{"formula": "amorphous SiO2 with 4.1 OH per nm²", "case": "band of the symmetric C-H stretch of CH3 bonded to C (2 modes per cell) at the reacting site before the step O-H* + (O)2Hf(NEtMe)2* → (O)3Hf(NEtMe)* + HNEtMe (earlier: Hf(NEtMe)4 binds at O-H and loses NEtMe as HNEtMe, then the grafted group loses NEtMe as HNEtMe to another O-H), 1.5 nm² cell", "xc": "r2SCAN+rVV10", "remark": "not checked against measurements; one small patch, and a learned potential made the glass", "absolute IR intensity A per cell (E-field perpendicular to the surface) [km/mol]": 15}